Y4Ag2InGa [R-3m], (11-20)-oriented surface, 7.7 Å film by LDA => electronic DOS in a window of about ±0.2 eV centered on the Fermi energy 0.845 states/eV per atom
ZrW2O8 [C2/m] by rSCAN (remark: doubtful) => directional harmonic mean hole mass ⟨1/mh*⟩⁻¹ 3.326 m0
LaScPt2Ge2 [P-3m1], (10-10) surface, 15.1 Å film by PBEsol => mean nearest-neighbor separation 2.655 Å, film thickness t from the outermost nuclear positions 13.94 Å, shortest interatomic contact 2.439 Å
M-type YTaO4, Br-on-O substitution (Br_O) (3-fold site), 1 in 16 by rev-vdW-DF2 (remark: doubtful: differences from other cells or methods may come from unequal k-meshes, smearings or other settings) => max. atomic spin moment ms 0.433 μB